Q: What does HSE06 give for Ag4SbBi (F-43m, #216)?
A: The density of states within about 0.2 eV of the Fermi energy is 0.311 states/eV per atom.

Task: estimate the LDA result for Au2CuIn2 (C2/m, #12).
Answer: density of states within about 0.2 eV of the Fermi energy 0.297 states/eV per atom

Task: estimate the HSEsol+SOC result for Sc4CdCu2Zn (R-3m, #166) (+1.5% biaxial strain in the (0001) plane, other dimensions held).
Answer: density of states within about 0.2 eV of the Fermi energy 0.569 states/eV per atom, ΔE vs. the undeformed cell 5.447 meV/atom and average in-plane normal stress (+ tensile, − compressive) 3.031 GPa

Q: What does rSCAN give for Cd3In (Pm-3m, #221) (+2.4% biaxial strain in the (001) plane)?
A: The density of states within about 0.2 eV of the Fermi energy is 0.347 states/eV per atom, the mean Fermi velocity ⟨vF⟩ is 14.02 10⁵ m/s and the average in-plane normal stress (+ tensile, − compressive) is 1.924 GPa.

Task: estimate the r²SCAN result for ZrFeGa5 (P4/mmm, #123).
Answer: density of states within about 0.2 eV of the Fermi energy 0.327 states/eV per atom

Task: estimate the HSE06 result for Sc3Pd2Ag (P4/mmm, #123).
Answer: density of states within about 0.2 eV of the Fermi energy 0.467 states/eV per atom

Q: What does PBEsol give for MnRu5Al4 (P4/mmm, #123)?
A: The density of states within about 0.2 eV of the Fermi energy is 0.734 states/eV per atom, the DOS spin polarization near EF is 19.67 %, the maximum site-projected spin moment is 2.489 Bohr magnetons, the magneto-crystalline anisotropy energy per atom (positive values indicate an easy axis) is 0.000 meV/atom, the magnetocrystalline anisotropy energy per unit volume (positive values favor an easy axis) is -0.004 MJ/m³ and the orbital part of the moment on the most strongly magnetic element is 0.024 Bohr magnetons.

Q: What does WC give for Co2Mg3 (P-3m1, #164)?
A: The density of states within about 0.2 eV of the Fermi energy is 1.271 states/eV per atom, the DOS spin polarization near EF is -62.11 % and the maximum site-projected spin moment is 1.092 Bohr magnetons.

Task: estimate the HSE03 result for Ag5Cu3 (I4mm, #107).
Answer: density of states within about 0.2 eV of the Fermi energy 0.219 states/eV per atom

Q: What does PBEsol give for CoVO4 (Cmmm, #65) (-1% biaxial strain in the (100) plane)?
A: The density of states within about 0.2 eV of the Fermi energy is 0.492 states/eV per atom, the ΔE vs. the undeformed cell is 3.906 meV/atom and the average in-plane normal stress (+ tensile, − compressive) is -6.723 GPa.

Task: estimate the r²SCAN result for UMn2Ge2 (I4/mmm, #139) (+2.4% biaxial strain in the (001) plane).
Answer: density of states within about 0.2 eV of the Fermi energy 0.698 states/eV per atom, DOS spin polarization near EF -8.01 % and maximum site-projected spin moment 3.789 Bohr magnetons

Task: estimate the MS2 result for Cu3AsS4 (P-43m).
Answer: density of states within about 0.2 eV of the Fermi energy 0.263 states/eV per atom